Calculated properties

diamond-cubic germanium [Fd-3m], silver interstitial migration, path: the lowest for long-range travel, charge +1 / GGA-PBEsol (remark: the same calculation in r2SCAN missed its lab check) / migration volume (positive if pressure raises the barrier) 3.5 Å^3 / strain derivative of the migration barrier for biaxial strain in the (001) plane (tensile positive) -17 meV/% / min. dE_m/dε over orientations (uniaxial stress ∥ [110], tensile ε > 0) -21 meV/% / highest change in migration barrier per unit tensile strain over all orientations, uniaxial stress along [110] 5 meV/%
C54-titanium disilicide, diffusion of titanium-site germanium via titanium vacancies, path: the lowest for long-range travel along one line / GGA-PBEsol (remark: a rival form or path lies close; not checked against measurements) / migration volume (positive if pressure raises the barrier) 12.3 Å^3 / strain derivative of the migration barrier for biaxial strain in the (001) plane (tensile positive) -173 meV/% / strain coefficient of the migration energy under uniaxial tension along [100] -44 meV/%
tungsten (W) [Im-3m], oxygen interstitial migration, path: the lowest for long-range travel / GGA-PBEsol (remark: this method missed its lab check) / migration volume (positive if pressure raises the barrier) -0.5 Å^3 / strain derivative of the migration barrier for biaxial strain in the (110) plane (tensile positive), minimum over orientations -151 meV/% / rate of change of the diffusion barrier with equibiaxial tensile strain in the (110) plane, highest value over orientations 57 meV/% / min. dE_m/dε over orientations (uniaxial stress ∥ [100], tensile ε > 0) -120 meV/% / highest change in migration barrier per unit tensile strain over all orientations, uniaxial stress along [100] 67 meV/%
CuAu-I ordered InGaAs2 [P-4m2], chlorine interstitial migration, an ordered alloy, path: the lowest for long-range travel within one plane, charge +1 / HSE06 hybrid DFT (remark: a rival form or path lies close; not checked against measurements) / migration volume (positive if pressure raises the barrier) 3.0 Å^3 / strain derivative of the migration barrier for biaxial strain in the (001) plane (tensile positive) -50 meV/% / lowest slope of migration energy versus tensile strain among orientations, uniaxial stress along [100] (tetragonal axes) -79 meV/% / maximum strain derivative of the migration barrier over orientations, for tensile strain under uniaxial stress along [100] of the tetragonal cell 29 meV/%